First-principles data

PBEsol gives the band of the scissor of CH2 bonded to C and N (mixed with the antisymmetric deformation of CH3 bonded to C; antisymmetric deformation of CH3 bonded to N; 3 modes per cell) at the reacting site after the step O-H* + Hf(NEtMe)4 → O-Hf(NEtMe)3* + HNEtMe on Ge(100)-(2×1) with coadsorbed OH and H (one pair per dimer, all OH along one edge of the dimer row) (1.3 nm² surface cell) (remark: the product may have lower forms) an intensity-weighted mean harmonic frequency of 1430 1/cm. PBEsol predicts that the band of the Hf-O stretch of OH bonded to Hf (one mode per cell) at the reacting site before the step O-H* + WF6 → O-WF5* + HF on hydroxylated monoclinic HfO2(-111), with 2.3 terminal OH and 2.3 bridging OH per nm² (1.3 nm² cell) (remark: such values missed their lab check in r2SCAN+rVV10; less sure, as it couples to atoms that were held) has a harmonic frequency ω of 513 1/cm. r²SCAN+rVV10 predicts that the band of the Si-H stretch of SiH bonded to three Si (one mode per cell) at the reacting site after the step Si2H6(g) → Si2H5* + H* (at two bonded surface atoms (bare Si and bare Si)) on H/Si(110) (H-capped everywhere but the reacting site) (1.3 nm² surface cell) (remark: the product may have lower forms) has a harmonic frequency ω of 2141 1/cm, a ν_anh (Morse estimate) of 2062 1/cm and a harmonic wavenumber with deuterium substituted for hydrogen of 1540 1/cm. r²SCAN+rVV10 gives the band of the symmetric N-H stretch of weakly hydrogen-bonded NH2 bonded to Si (the higher in wavenumber of 2 such; 3 modes per cell) at the reacting site after the step N-H* + MoCl5 → N-MoCl4* + HCl on β-Si3N4(0001) covered with NH2 (6.0 nm⁻²) and NH (6.0 nm⁻²) (1.5 nm² surface cell) (remark: such values missed their lab check in r2SCAN+rVV10; the product may have lower forms) an intensity-weighted mean harmonic frequency of 3513 1/cm and a harmonic wavenumber with deuterium substituted for hydrogen of 2542 1/cm. PBEsol gives the band of the Si-H stretch of SiH3 bonded to O (the higher in wavenumber of 2 such; one mode per cell) at the reacting site before the step O-H* + O-SiH3* → (O)2SiH2* + H2 (earlier: SiH3(NiPr2) binds at O-H and loses NiPr2 as HNiPr2) on amorphous SiO2 with 4.1 OH/nm² (1.5 nm² surface cell) (remark: such values missed their lab check in r2SCAN+rVV10; one small patch, and a learned potential made the glass) a harmonic frequency ω of 2174 1/cm. r²SCAN+rVV10 gives the band of the Al-F stretch of F bonded to Al (mixed with the motion of the slab's own bonds; the higher in wavenumber of 2 such; one mode per cell) on fluorinated α-Al2O3(1-102), with 8.2 terminal F and 8.2 bridging F per nm² (1.2 nm² surface cell) (remark: such values missed their lab check in r2SCAN+rVV10) a harmonic frequency ω of 948 1/cm. RPBE at r²SCAN's lattice predicts that interstitial H next to interstitial O in HfZrO4 (Pc) (polar orthorhombic phase, Hf and Zr in alternate (001) planes, charge +1, at a 3-fold site of O, C1 symmetry, local vibrational mode: the 2nd highest of 4, mainly a stretch of O-O) (remark: its lab check passed, but had no case like this) has a harmonic frequency ω of 940 1/cm. ωB97X-D3(BJ) predicts that gaseous InBr3⁺ (doublet, cation of: indium tribromide) has a harmonic frequency ω_1 (of 6 modes, lowest first) of 47 1/cm, a harmonic frequency ω_2 (of 6 modes, lowest first) of 65 1/cm, a harmonic frequency ω_3 (of 6 modes, lowest first) of 124 1/cm, a harmonic frequency ω_4 (of 6 modes, lowest first) of 183 1/cm, a harmonic frequency ω_5 (of 6 modes, lowest first) of 231 1/cm and a harmonic frequency ω_6 (of 6 modes, lowest first) of 358 1/cm. ωB97X-D3(BJ) predicts that gaseous MgCl(OH)⁺ (doublet, cation of: chloro(hydroxo)magnesium) has a harmonic frequency ω_1 (of 6 modes, lowest first) of 194 1/cm, a harmonic frequency ω_2 (of 6 modes, lowest first) of 257 1/cm, a harmonic frequency ω_3 (of 6 modes, lowest first) of 427 1/cm, a harmonic frequency ω_4 (of 6 modes, lowest first) of 521 1/cm, a harmonic frequency ω_5 (of 6 modes, lowest first) of 644 1/cm and a harmonic frequency ω_6 (of 6 modes, lowest first) of 3839 1/cm. HSE06 at r²SCAN's lattice gives the point defect C_Si in 4H-silicon carbide (P63mc) (4H polytype, charge 0, C3v symmetry, local vibrational mode: the 3rd highest of 3, mainly a stretch of C-C, in a phonon gap) (remark: its lab check passed, but had no case like this) a harmonic frequency ω of 713 1/cm. PBEsol gives the band of the scissor of NH2 bonded to Ga (mixed with the antisymmetric deformation of NH3 bonded to Ga; the highest in wavenumber of 4 such; one mode per cell) on NH2/NH3-terminated GaN(0001) (3:1 ratio, all surface Ga atoms capped) (1.0 nm² surface cell) (remark: the slab has an unscreened polarization field) a harmonic frequency ω of 1612 1/cm. rev-vdW-DF2 predicts that the band of the symmetric C-H stretch of CH2 bonded to C and S (one mode per cell) at the reacting site after the step EtSH → SEt* + H* (EtSH dissociates at a bond to H) on uncovered (110) face of molybdenum (1.1 nm² surface cell) (remark: such values missed their lab check in r2SCAN+rVV10; the product may have lower forms) has a harmonic frequency ω of 2962 1/cm. PBEsol at r²SCAN's lattice gives the point defect B_Si in tetragonal hafnium silicate (I41/amd) (charge -1, D2d symmetry, local vibrational mode: the 3rd highest of 3, mostly of atoms other than the defect's B, in a phonon gap) (remark: its lab check passed, but had no case like this) a harmonic frequency ω of 736 1/cm. HSE06 at r²SCAN's lattice gives the point defect P_Ga in zinc-blende gallium phosphide (F-43m) (charge +2, Td symmetry, local vibrational mode: the only one found about its light atoms, 3-fold degenerate) (remark: further local modes may be missing; may lie within the host's longitudinal optical band) an ω_harm (64-site cell, 1 k-point) of 437 1/cm. PBEsol predicts that the band of the rock of CH3 bonded to N (mixed with the antisymmetric N-C stretch of CH3 bonded to N; the 3rd highest in wavenumber of 4 such; 2 modes per cell) at the reacting site after the step Hf(NMe2)4 → Hf(NMe2)3* + NMe2* on uncovered (0001) face of ruthenium (1.0 nm² surface cell) (remark: such values missed their lab check in r2SCAN+rVV10; the product may have lower forms) has an intensity-weighted mean harmonic frequency of 1006 1/cm. RPBE at r²SCAN's lattice gives Ga on Zr's site next to N on O's site in monoclinic ZrO2 (P21/c) (charge +2, at a 3-fold site of O, C1 symmetry, local vibrational mode: the only one) (remark: its lab check passed, but had no case like this) a harmonic frequency ω of 962 1/cm.